| compound | space group | system | expt. | theory | remark | result |
|---|---|---|---|---|---|---|
| orthorhombic Nb₃B₄ | Immm | (0 1 0)-oriented surface, d_slab = 6.6 Å | Nb3B4 (Immm): work function 3.89 eV (298 K) | r2SCAN+rVV10 | - | electron work function 4.52 eV |
| rhombohedral AcCd₂BiO₆ | R3 | Ga at the Cd position (GaCd) (site 2 of 2), 1/6 substitution | - | RS-DDH | - | computed widest DOS gap near the Fermi level EF 1.741 eV; computed electronic gap between occupied and empty levels 0.000 eV |
| CsSrBr3 | R3c | (11-20) surface, 16.7 Å film | - | HSE | - | computed smallest direct gap 5.344 eV |
| monoclinic HgZn₃Se₃Te | Pm | - | - | WC | doubtful: it includes the strain energy of another functional's geometry | formation energy per atom -0.44 eV atom⁻¹ |
| CuGa4AlO8 | F-43m | neutral H interstitial, 28-atom cell | - | r²SCAN | - | maximum displacement of a host atom from its unrelaxed position 0.141 Å |
| monoclinic Sr₅Ca₂ | C2/m | Ba at the Ca position (BaCa), 1/8 substitution | - | r²SCAN | - | density of states within about 0.4 eV of the Fermi energy 1.199 states/eV per atom |
| W3MoGe2Si6 | C2/m | Al substituting for Si (next to 3 Mo, 5 Si and 2 W), 1 in 18 | - | HSE | doubtful: it includes the strain energy of another functional's geometry | substitutional energy 0.04 eV |
| cubic Y₃InO | Pm3̄m | - | - | r²SCAN | - | cell length a 4.771 Å |
| hexagonal TiAgIn | P6₃/mmc | - | - | PET-OMAD-S (machine-learned potential) | - | cell volume per atom 18.1 A^3/atom |
| hexagonal Mg₅Ni | P6̄2m | Co at the Ni position (CoNi), 1/6 substitution | - | LDA | - | density of states within about 0.4 eV of the Fermi energy 0.506 states/eV per atom; spin polarization near the Fermi level -8.83 %; maximum local spin moment 0.577 μ_B |
| Y6RuIn2 | P-62m | neutral In-on-Ru antisite, 54-atom cell, from the pure elements | - | HSE | doubtful: it includes the strain energy of another functional's geometry | E_f 0.34 eV |
| Zr₂Co₂Sn | - | (100) film, ~11 Å thick, indexed on the ordered crystal's axes, outermost Co replaced by Fe | - | HSE | doubtful | electron work function 3.59 eV |
| ZrTi2Pt3Si3 | P3m1 | - | - | r²SCAN | - | cell length a 4.203 Å; unit cell dimension c 10.34 Å; density 8.990 g/cm^3; avg. NN distance rNN 2.537 Å; minimum atomic pair distance r_min 2.515 Å |
| rhombohedral KIO₃ | R3c | Ba at the K position (BaK), 1/8 substitution | undoped KIO3 (P1): optical gap 4.02 eV (single crystal, 298 K, optical absorption edge) | LDA | - | computed widest DOS gap near the Fermi level EF 2.083 eV; computed electronic gap between occupied and empty levels 0.000 eV |
| tetragonal RuRh₄Pt₄ | I4/mmm | (1 0 0)-oriented surface, d_slab = 8.2 Å | - | PET-OMat-S (machine-learned potential) | - | surface energy σ 2.21 J/m2 |
| ZrS | P4/nmm | (100) surface, 12.5 Å film | bulk ZrS (NaCl type, Fm-3m): band gap 0 eV (a metal, no gap) | HSE03 | - | computed energy band gap 0.00 eV |
| Sc2ZrAlC | P4/mmm | P substituting for C, 1 in 6 | - | MS1 | - | density of states within about 0.4 eV of the Fermi energy 0.412 states/eV per atom |
| orthorhombic CaLa₂Pt₂PdSn₃ | Amm2 | (0 1 0)-oriented surface, d_slab = 13.1 Å | - | HISS | - | electron work function 2.69 eV |
| tetragonal NiCu₄ | I4/mmm | (1 0 1)-oriented surface, d_slab = 5.0 Å | - | r2SCAN+rVV10 | - | density of states within about 0.2 eV of the Fermi energy 0.678 states/eV per atom |
| monoclinic Mo₅Si₃ | C2/c | Cu at the Si position (CuSi) (next to 8 Mo and 2 Si), 1/12 substitution | - | GGA-PBEsol | - | substitutional energy 1.20 eV |
| tetragonal NbCu₂ | I4/mmm | (1 0 1)-oriented surface, d_slab = 10.5 Å | - | r²SCAN | - | electron work function 4.42 eV |
| tetragonal Pt₂Ni | I4₁/amd | (0 0 1)-oriented surface, d_slab = 11.4 Å | - | vdW-DF-C09 | - | density of states within about 0.2 eV of the Fermi energy 1.629 states/eV per atom; spin polarization near the Fermi level -49.89 %; maximum local spin moment 0.835 μ_B |
| tetragonal GdTe₂ | P4/nmm | (1 0 0)-oriented surface, d_slab = 6.6 Å | - | GGA-PBEsol | - | avg. NN distance rNN 3.073 Å; film thickness (nucleus to nucleus) 4.686 Å; minimum atomic pair distance r_min 3.028 Å |
| tetragonal TiPt₉Pd₂ | P4/mmm | In at the Pd position (InPd), 1/4 substitution | - | r2SCAN+SOC | - | density of states within about 0.4 eV of the Fermi energy 0.927 states/eV per atom |
| In3Te4 | R-3m | Pd substituting for In (site 1 of 2), 1 in 12 | - | optB88-vdW | - | density of states within about 0.4 eV of the Fermi energy 0.340 states/eV per atom |
| monoclinic AlGa₃Te₃S | Cm | - | - | PET-OMat-S+D3(BJ) (machine-learned potential) | - | cell volume per atom 27.5 A^3/atom |
| tetragonal Hf₅Bi₄ | I4/m | (0 0 1)-oriented surface, d_slab = 3.8 Å | - | r2SCAN+D3(BJ) | - | computed energy band gap 0.00 eV |
| A15 Nb₃Al | Pm3̄n | - | - | LAK | - | density of states within about 0.4 eV of the Fermi energy 1.240 states/eV per atom |
| tetragonal Ta₄CoAl | P4/mcc | (1 1 0)-oriented surface, d_slab = 8.8 Å | - | r²SCAN | - | avg. NN distance rNN 2.525 Å; film thickness (nucleus to nucleus) 7.734 Å; minimum atomic pair distance r_min 2.445 Å |
| orthorhombic Cs₄Ag₂PBi | Amm2 | neutral Bi interstitial (Biᵢ), 32-atom simulation cell | - | HSE | - | computed widest DOS gap near the Fermi level EF 0.680 eV; computed electronic gap between occupied and empty levels 0.000 eV |
| cubic VMo | Fd3̄m | (1 1 0)-oriented surface, d_slab = 4.3 Å | - | HSE | - | density of states within about 0.2 eV of the Fermi energy 0.991 states/eV per atom |
| Au5Zn4Ge | P4/mmm | - | - | r²SCAN | without LO-TO splitting | highest phonon wavenumber at q = 0 (without LO–TO splitting) 159 cm⁻¹ |